We ran LAK on r2SCAN geometries on an O atom (bonded to 2 In, 1 Ga and 1 Zn; 3.91 Å from the defect) at an O vacancy holding one H (charge +1; as H on metal; the missing O was bonded to 2 Ga and 1 Zn; nearest metals Ga at 1.7 Å, Zn at 1.8 Å, Ga at 2.1 Å, Zn at 3.6 Å and In at 3.6 Å) in amorphous InGaZnO4 (cooled at 3 K/ps) (remark: such values missed their lab check; a learned potential made the glass; includes a lasting rearrangement of the glass) and found that its quadrupole coupling C_Q of ¹⁷O is -2.18 MHz. When an O atom (bonded to 3 In; to 4 In without the defect; 3.59 Å from the defect) at an O vacancy (charge +2; the missing O was bonded to 1 In and 2 Ga; nearest metals Ga at 2.3 Å, In at 2.5 Å, Ga at 2.6 Å, In at 3.1 Å and In at 3.6 Å) in amorphous InGaZnO_x (In/Ga/Zn molar ratio 2/1/1) is calculated with DFT (r2SCAN) (remark: such values missed their lab check; a learned potential made the glass), the quadrupole coupling C_Q of ¹⁷O is 5.01 MHz and the field-gradient asymmetry η is 0.19. We ran HSE06 on r2SCAN geometries on an O atom (bonded to 2 In, 1 Ga and 1 Zn at 1.83 to 2.39 Å) in amorphous InGaZnO_x (In/Ga/Zn molar ratio 2/2/1) (defect-free, quenched sample 4) (remark: such values missed their lab check; a learned potential made the glass) and found that its quadrupole coupling C_Q of ¹⁷O is 4.70 MHz. When an O atom (bonded to 1 In, 1 Ga and 2 Zn; 3.76 Å from the defect) at interstitial H (charge +1; as a hydroxyl; nearest metals Zn at 2.3 Å, Zn at 2.3 Å, In at 2.6 Å, In at 2.9 Å and In at 3.0 Å) in amorphous InGaZnO_x (In/Ga/Zn molar ratio 3/1/2) is calculated with HSE06 on r2SCAN geometries (remark: such values missed their lab check; a learned potential made the glass), the quadrupole coupling C_Q of ¹⁷O is 3.96 MHz. We ran DFT (r2SCAN) on an O atom (bonded to 3 In and 1 Zn; 2.51 Å from the defect) at interstitial H (charge -1; as a hydroxyl; nearest metals In at 2.4 Å, In at 2.6 Å, In at 2.6 Å, Ga at 2.7 Å and In at 3.0 Å) in amorphous InGaZnO_x (In/Ga/Zn molar ratio 5/1/3) (remark: such values missed their lab check; a learned potential made the glass; the structure isn't a minimum in HSE06; it may ionize in a larger cell; metals trap two of the electrons, and in HSE06 such forms are almost never as stable as charge +1) and found that its quadrupole coupling C_Q of ¹⁷O is 3.12 MHz and its field-gradient asymmetry η is 0.87. When an O atom (bonded to 1 In, 1 Ga and 1 Zn; 3.10 Å from the defect) at an O vacancy (charge +2; the missing O was bonded to 2 In and 2 Zn; nearest metals In at 2.0 Å, Zn at 2.4 Å, In at 2.5 Å, Zn at 3.2 Å and Zn at 3.3 Å) in amorphous InGaZnO_x (In/Ga/Zn molar ratio 1/1/2) is calculated with LAK on r2SCAN geometries (remark: such values missed their lab check; a learned potential made the glass; includes a lasting rearrangement of the glass), the quadrupole coupling C_Q of ¹⁷O is 4.50 MHz. We ran DFT (r2SCAN) on an O atom (neighbours Zn at 2.00 Å (which has 4 O), In at 2.06 Å (4 O), In at 2.18 Å (6 O), In at 2.33 Å (6 O); 3.22 Å from the defect) at an O vacancy (charge 0; the missing O was bonded to 3 In and 1 Zn; nearest metals In at 1.8 Å, Zn at 2.4 Å, In at 2.6 Å, In at 2.7 Å and In at 3.0 Å) in amorphous In-Zn oxide (In:Zn = 5:1) (remark: such values missed their lab check; a learned potential made the glass; it may ionize in a larger cell) and found that its quadrupole coupling C_Q of ¹⁷O is -3.04 MHz and its field-gradient asymmetry η is 0.74. When an O atom (bonded to 2 In and 2 Zn at 1.91 to 2.27 Å) in amorphous InGaZnO_x (In/Ga/Zn molar ratio 2/1/3) (defect-free, quenched sample 1) is calculated with LAK on r2SCAN geometries (remark: such values missed their lab check; a learned potential made the glass), the quadrupole coupling C_Q of ¹⁷O is -2.40 MHz. When an O atom (bonded to 3 In; 3.45 Å from the defect) at interstitial H (charge -1; as H on metal; nearest metals In at 1.7 Å, In at 2.0 Å, Ga at 2.6 Å, Ga at 2.7 Å and Ga at 3.5 Å) in amorphous InGaZnO_x (In/Ga/Zn molar ratio 3/2/1) is calculated with DFT (r2SCAN) (remark: such values missed their lab check; a learned potential made the glass; usually not the lowest form at this charge), the quadrupole coupling C_Q of ¹⁷O is 5.29 MHz and the field-gradient asymmetry η is 0.26. When an O atom (bonded to 1 In, 1 Ga and 1 Zn; 3.07 Å from the defect) at interstitial H (charge -1; as H on metal; nearest metals Zn at 1.6 Å, Ga at 2.6 Å, Ga at 2.7 Å, Ga at 3.1 Å and Ga at 3.1 Å) in amorphous InGaZnO_x (In/Ga/Zn molar ratio 2/3/1) is calculated with HSE06 on r2SCAN geometries (remark: such values missed their lab check; a learned potential made the glass; usually not the lowest form at this charge), the quadrupole coupling C_Q of ¹⁷O is -5.26 MHz. When an O atom (bonded to 1 In and 2 Ga; 3.27 Å from the defect) at an O vacancy (charge 0; the missing O was bonded to 2 Ga and 1 Zn; nearest metals Zn at 1.6 Å, Ga at 1.6 Å, Ga at 1.6 Å, Ga at 3.1 Å and Ga at 3.3 Å) in amorphous In-Ga-Zn oxide (In:Ga:Zn = 1:2:1) is calculated with DFT (r2SCAN) (remark: such values missed their lab check; a learned potential made the glass), the quadrupole coupling C_Q of ¹⁷O is 4.29 MHz and the field-gradient asymmetry η is 0.57. We ran DFT (r2SCAN) on an O atom (bonded to 1 Ga and 3 Zn at 1.84 to 2.14 Å) in amorphous Ga-Zn oxide (Ga:Zn = 1:2) (defect-free, quenched sample 2) (remark: such values missed their lab check; a learned potential made the glass; the sign means little, as η is near 1) and found that its quadrupole coupling C_Q of ¹⁷O is -3.37 MHz and its field-gradient asymmetry η is 0.90.